According to r2SCAN, an O atom (bonded to 1 Ga and 3 Zn; 3.20 Å from the defect) at an O vacancy holding one H (charge -1; as H on metal; the missing O was bonded to 1 In, 1 Ga and 2 Zn; nearest metals Zn at 1.9 Å, Zn at 2.1 Å, In at 2.7 Å, Ga at 2.7 Å and Zn at 3.1 Å) in am-InGaZnO4 (remark: not checked against measurements; a learned potential made the glass; metals trap two of the electrons, and in HSE06 such forms are almost never as stable as charge +1; without the cell's charged background, about 0.2 eV higher per unit of positive charge; with the core hole its sign may differ) has an initial-state O 1s binding-energy shift (relative to its element's mean in the defect-free film) of 0.49 eV and an initial-state O 1s binding-energy shift (relative to the same atom without the defect) of 0.03 eV.